GaIn2SeTe2 (P3m1, no. 156), Al_Ga, 1-in-4 replacement | DFT (PBEsol) | lattice parameter a: 4.213 Å | unit-cell parameter c: 10.25 Å | average distance from the dopant site to its 6 nearest neighbors: 2.741 Å | lattice volume change on a per-atom basis: 0.340 %
CNTi2 (R-3m, no. 166) | DFT (PBE) | lattice parameter a: 3.031 Å | unit-cell parameter c: 14.90 Å
body-centered tetragonal lithium boron nitride, O_N, 1-in-8 replacement | DFT (PBEsol) | lattice parameter a: 6.516 Å | unit-cell parameter c: 10.18 Å | avg. dopant–NN distance: 1.390 Å | lattice volume change on a per-atom basis: -1.723 %
Nb3O8V (C222, no. 21) | DFT (PBEsol) | lattice parameter a: 5.588 Å | b-axis lattice constant: 8.626 Å | unit-cell parameter c: 5.588 Å | theoretical density: 5.642 g cm⁻³ | average distance from each atom to its closest neighbor: 1.961 Å | mean bond length at the Nb site for 6-fold coordination: 2.022 Å
CHf2N3Zr2 (R3m, no. 160), O_N (next to 3 Hf and 3 Zr), doped with 8.33% oxygen | DFT (PBE) | lattice parameter a: 3.254 Å | unit-cell parameter c: 31.83 Å | average distance from the dopant site to its 6 nearest neighbors: 2.358 Å | lattice volume change on a per-atom basis: 0.135 %
rock-salt tin selenide, In_Sn, 1-in-16 replacement | DFT (PBE) | lattice parameter a: 6.059 Å | average distance from the dopant site to its 6 nearest neighbors: 3.036 Å | lattice volume change on a per-atom basis: -0.355 %
N4PSc5 (R-3m, no. 166) | DFT (PBE) | lattice parameter a: 3.243 Å | unit-cell parameter c: 41.80 Å
yttrium hexaboride (Pm-3m, no. 221) | DFT (PBE) | lattice parameter a: 4.098 Å | theoretical density: 3.710 g cm⁻³ | average distance from each atom to its closest neighbor: 1.827 Å | minimum interatomic distance: 1.630 Å; vs experimental value: a = 4.113 Å (cubic, CsCl type), density = 3.72 g/cm³ (288 K)
murdochite-type MnNi6O8 (Fm-3m, no. 225), N_O (6-fold site), doped with 6.25% nitrogen | DFT (PBE) (remark: not the ground state) | lattice parameter a: 8.332 Å | average distance from the dopant site to its 6 nearest neighbors: 1.990 Å | lattice volume change on a per-atom basis: -2.196 %
Ge3Si (P-3m1, no. 164), As_Si, 1-in-8 replacement | DFT (PBE) | lattice parameter a: 4.039 Å | unit-cell parameter c: 13.16 Å | average distance from the dopant site to its 4 nearest neighbors: 2.550 Å | lattice volume change on a per-atom basis: 1.345 %
SSeSn, atomically thin sheet | DFT (PBEsol) | lattice parameter a: 3.723 Å | b-axis lattice constant: 19.31 Å | average distance from each atom to its closest neighbor: 2.609 Å | thickness between the outermost atoms: 3.229 Å | mean bond length at the Sn site for 6-fold coordination: 2.637 Å
anatase hafnium oxide (I41/amd, no. 141), Pd_Hf, 1-in-10 doping, with -0.5% equibiaxial strain parallel to (001) | DFT (PBEsol) | lattice parameter a: 3.953 Å | unit-cell parameter c: 10.38 Å | average distance from the dopant site to its 6 nearest neighbors: 2.005 Å | lattice volume change on a per-atom basis: -1.425 %